1. baddeleyite-type hafnium oxide, Mg–H defect pair (Mg_Hf–H_i), total spin moment of 1 μB in the -2 charge state and 0 μB in the -3 charge state, with a metastable structure in the -2 charge state: HSE06 hybrid DFT (remark: one charge is never the lowest (negative U); the pair isn't bound at some charges; one vibration describes it poorly; such values missed their lab check) Huang Rhys factor (charge -2, from the geometry of charge -3) 22, effective phonon energy (charge -2, along the -2/-3 configuration coordinate) 89 meV, effective phonon energy (charge -3, along the -2/-3 configuration coordinate) 47 meV